formula, case, method, result
"Hf₀.₅Zr₀.₅O₂:Ti (Pca2₁, Ti on 12.5% of cation sites)", "on a (111) polar-phase template at 0% epitaxial strain, in its own energetically favored orientation, one Hf₁₄Zr₁₄Ti₄O₆₄ quasirandom configuration", r2SCAN+rVV10, crystal volume per cation-sublattice site 32.92 Å³; mean of the two in-plane normal stresses (positive in tension) -0.2 GPa
polar orthorhombic (Pca21) HfO₂ with Mg on 3.12% of the cation sites and W on 3.12% of the cation sites, "cell relaxed to zero stress, single Hf₃₀MgWO₆₄ SQS, lowest-energy polarization inversion path found with no imposed uniformity, 32 f.u.", r2SCAN+rVV10, VTS per cation 32.74 Å³; computed band-gap energy (at the transition state) 2.84 eV
B3-type AlN with cation-site occupancies of 16.7% Li and 16.7% Ta, "stress-free, Al₃₂Li₈Ta₈N₄₈ SQS supercell, one configuration", r2SCAN+rVV10, crystal volume per cation-sublattice site 22.32 Å³
P42/nmc tetragonal Hf₀.₅Zr₀.₅O₂ containing 6.25% zinc and 6.25% tungsten on the metal sites, "stress-free, Hf₁₄Zr₁₄Zn₂W₂O₆₄ SQS supercell, one configuration", r2SCAN+rVV10, crystal volume per cation-sublattice site 33.45 Å³